[HSE06] Ag2CuSnTe4 (I-42m, tetragonal), (100) surface plane, 15.3 Å slab (remark: doubtful: it includes the strain energy of another functional's geometry): surface energy = 0.39 J/m²
[PBEsol+SOC] gadolinium niobate (I41/a, tetragonal), (001) surface plane, 5.5 Å slab: surface energy = 0.84 J/m²
[r²SCAN] ordered GaP0.5As0.5 (R-3m, rhombohedral), (11-20) surface plane, 9.8 Å slab: surface energy = 0.83 J/m²
[HSE06] Sc5MoN6 (C2/m, monoclinic), (010) surface plane, 14.0 Å slab (remark: doubtful: it includes the strain energy of another functional's geometry): surface energy = 2.56 J/m²
[PET-OMat-S (machine-learned potential)] CrPd3Cu3 (P63/m), (0001) surface, 8.8 Å film (remark: not the ground state): surface energy = 1.33 J/m²
[optB88-vdW] MoPt3Pd3 (P63/m, hexagonal), (0001) surface plane, 4.5 Å slab (remark: doubtful: it includes the strain energy of another functional's geometry): surface energy = 1.94 J/m²
[SevenNet-l3i5 (machine-learned potential)] IrNiCu2 (P4mm, tetragonal), (110) surface plane, 5.5 Å slab: surface energy = 1.89 J/m²
[MACE-MPA-0 (machine-learned potential)] AuAgIn (I4mm), (110) surface, 7.6 Å film: surface energy = 0.42 J/m²
[BEEF-vdW] ZrTi2Fe3 (P4/mmm, tetragonal), (110) surface plane, 8.4 Å slab (remark: doubtful: it includes the strain energy of another functional's geometry): surface energy = 2.27 J/m²
[MACE-MPA-0 (machine-learned potential)] Ba2Pt6GeAs (R-3m), (10-10) surface, 7.7 Å film: surface energy = 0.94 J/m²
[PET-OMat-S (machine-learned potential)] InAl2AsSb2 (Imm2, orthorhombic), (010) surface plane, 19.4 Å slab: surface energy = 0.51 J/m²
[r2SCAN+SOC] NbWMo3 (I4mm), (110) surface, 4.5 Å film (remark: doubtful: it includes the strain energy of another functional's geometry): surface energy = 2.96 J/m²
[HSE03] Sc5PSe4 (I4/m), (100) surface, 12.8 Å film (remark: doubtful: it includes the strain energy of another functional's geometry): surface energy = 0.91 J/m²
[WC] MgZn2N2 (P-3m1), (11-20) surface, 9.9 Å film: surface energy = 2.10 J/m²
[LDA] La4SbSe2S (Imma), (110) surface, 15.2 Å film (remark: doubtful: it includes the strain energy of another functional's geometry): surface energy = 0.64 J/m²
[r2SCAN+rVV10] TiNiAl2 (Cmcm), (001) surface, 15.6 Å film: surface energy = 2.53 J/m²
[MACE-MPA-0 (machine-learned potential)] In3NP2 (Cmc21, orthorhombic), (110) surface plane, 7.7 Å slab: surface energy = 0.52 J/m²
[PBEsol] La2Ag2SiSn (P3m1), (11-20) surface, 4.6 Å film: surface energy = 1.10 J/m²
[r²SCAN] LuInO3 (Pnma), (001) surface, 10.8 Å film: surface energy = 1.57 J/m²
[HSE06] Mg6Ir2Rh (P-3m1), (0001) surface, 8.4 Å film (remark: doubtful: it includes the strain energy of another functional's geometry): surface energy = 1.18 J/m²
[HISS] SrNi2Ge2 (I4/mmm, tetragonal), (101) surface plane, 15.3 Å slab (remark: doubtful: it includes the strain energy of another functional's geometry): surface energy = 0.94 J/m²
[r²SCAN] Ta3W (R-3m, rhombohedral), (0001) surface plane, 3.8 Å slab: surface energy = 3.06 J/m²
[PET-OMat-S (machine-learned potential)] NbNi2Sn (Fm-3m), (110) surface, 10.8 Å film: surface energy = 1.31 J/m²
[PET-OMat-S (machine-learned potential)] PtPd3Ni4 (I4/mmm, tetragonal), (100) surface plane, 9.4 Å slab: surface energy = 1.84 J/m²